crystal & symmetry & functional & shear modulus [GPa] & Young's modulus [GPa] \\
\hline
ordered Sc0.5Al0.5N & Pna21, no. 33 & r²SCAN & 67 & 178 \\
ZrAsH & P-6m2 & r²SCAN & 106 & 253 \\